Computed values

Q: What does r2SCAN give for monoclinic Ti$_2$Nb$_4$Ga$_3$C$_3$ [#15]?
A: The first-neighbor distance r(Ti–C) is 2.13 Å, the first-neighbor distance r(Nb–C) is 2.16 Å and the first-neighbor distance r(Ti–Ga) is 2.79 Å.

Task: estimate the r2SCAN result for monoclinic Zr$_5$Ni [#8].
Answer: first-neighbor distance r(Zr–Ni) 2.62 Å and minimum Zr–Zr interatomic distance 3.05 Å

Q: What does r2SCAN give for orthorhombic Y$_2$Ru$_2$Al [#71]?
A: The first-neighbor distance r(Ru–Al) is 2.58 Å and the first-neighbor distance r(Y–Ru) is 2.97 Å.

Q: What does r2SCAN give for orthorhombic Mg$_2$CoNiAs$_2$ [#72]?
A: The first-neighbor distance r(Co–As) is 2.40 Å, the first-neighbor distance r(Ni–As) is 2.45 Å and the first-neighbor distance r(Mg–As) is 2.70 Å.

Task: estimate the r2SCAN+rVV10 result for orthorhombic CaCeCuSe$_3$ [#63].
Answer: first-neighbor distance r(Cu–Se) 2.43 Å, first-neighbor distance r(Ce–Se) 2.94 Å and first-neighbor distance r(Ca–Se) 3.00 Å

Task: estimate the r2SCAN+rVV10 result for C9H7BrO2 [P1].
Answer: first-neighbor distance r(C–H) 1.08 Å, first-neighbor distance r(C–O) 1.21 Å, minimum C–C interatomic distance 1.33 Å and first-neighbor distance r(C–Br) 1.91 Å

Q: What does r2SCAN give for MgHf2Zr2 [C2/c]?
A: The first-neighbor distance r(Hf–Zr) is 3.06 Å and the minimum Mg–Mg interatomic distance is 3.09 Å.

Q: What does r2SCAN give for orthorhombic Ca$_3$IrIn [#69]?
A: The minimum In–In interatomic distance is 2.79 Å and the first-neighbor distance r(Ca–Ir) is 2.88 Å.

Task: estimate the r2SCAN+U+rVV10 result for monoclinic In$_2$CrF$_5$ [#12].
Answer: first-neighbor distance r(Cr–F) 1.90 Å and first-neighbor distance r(In–F) 2.53 Å

Task: estimate the r2SCAN result for monoclinic Na$_2$Ca$_3$PuS$_6$ [#12].
Answer: first-neighbor distance r(Pu–S) 2.71 Å, first-neighbor distance r(Ca–S) 2.79 Å and first-neighbor distance r(Na–S) 2.88 Å

Q: What does r2SCAN give for orthorhombic LaNiPd [#71]?
A: The minimum Ni–Ni interatomic distance is 2.27 Å, the first-neighbor distance r(Ni–Pd) is 2.48 Å and the first-neighbor distance r(La–Ni) is 3.10 Å.

Task: estimate the r2SCAN result for SrCu8Zn4 [I4/mmm].
Answer: minimum Zn–Zn interatomic distance 2.43 Å, minimum Cu–Cu interatomic distance 2.46 Å, first-neighbor distance r(Cu–Zn) 2.49 Å and first-neighbor distance r(Sr–Cu) 3.12 Å

Q: What does r2SCAN give for MnFe3Pt12 [P4/mmm]?
A: The first-neighbor distance r(Fe–Pt) is 2.72 Å, the minimum Pt–Pt interatomic distance is 2.73 Å and the first-neighbor distance r(Mn–Pt) is 2.76 Å.

Q: What does r2SCAN give for tetragonal Ti$_5$MoPt$_4$ [#123]?
A: The first-neighbor distance r(Ti–Pt) is 2.70 Å and the first-neighbor distance r(Ti–Mo) is 2.73 Å.

Q: What does r2SCAN+rVV10 give for rhombohedral Ca$_3$SnBr$_8$ [#166]?
A: The first-neighbor distance r(Ca–Br) is 2.90 Å and the first-neighbor distance r(Sn–Br) is 2.98 Å.

Q: What does r2SCAN+U give for V3O5F [Pm]?
A: The first-neighbor distance r(V–O) is 1.73 Å and the first-neighbor distance r(V–F) is 2.01 Å.